Q: What does r2SCAN give for Hf2SiGeO8 (I-4m2)?
A: The C33 is 485.4 GPa, the C44 is 105.0 GPa, the Poisson's ratio (Hill) is 0.302, the longitudinal wave velocity of the polycrystalline aggregate is 7.180 km/s, the transverse acoustic velocity vT in polycrystalline form is 3.822 km/s and the Debye temperature from elastic constants is 569.8 K.

Task: estimate the rVV10 result for Hf2SnS6 (P-31m, No. 162).
Answer: C33 37.37 GPa, C44 8.48 GPa and Poisson's ratio (Hill) 0.264

Task: estimate the PBEsol result for Zr3IrNi2Zn3 (P-62m, No. 189).
Answer: C33 158.0 GPa, C44 71.89 GPa, Poisson's ratio (Hill) 0.343, longitudinal wave velocity of the polycrystalline aggregate 4.929 km/s, transverse acoustic velocity vT in polycrystalline form 2.408 km/s and Debye temperature from elastic constants 322.6 K

Task: estimate the PBEsol result for ScNi2Ag (P4/mmm).
Answer: C33 207.9 GPa, C44 90.62 GPa and Poisson's ratio (Hill) 0.310